a Nb₆WPd(100) slab in I4/mmm (11.4 Å thick) was studied in HSE12 (remark: doubtful: it includes the strain energy of another functional's geometry), where its E_surf equals 2.57 J/m2.
a Ba₂OsH₆(111) slab in Fm-3m (9.2 Å thick) was studied in HSE, where its VBM depth below vacuum equals 3.21 eV.
Within GGA-PBEsol, a B_Mn⁰ center (8-fold site) in Mn₅BGe₃ in P6₃/mcm (36-atom supercell) is found to have an electronic DOS in a window of about ±0.4 eV centered on the Fermi energy of 0.746 states/eV per atom, a spin polarisation in the vicinity of the Fermi level of -20.47 %, a total spin magnetic moment of the cell of 36.81 Bohr magnetons and a largest local magnetic moment (spin contribution) of 2.300 Bohr magnetons.
An Ir_Rh center (next to 12 Rh) in TaRh₇ in Fm-3m (1 in every 28 substituted) was studied in r²SCAN, where its substitution energy equals -0.14 eV.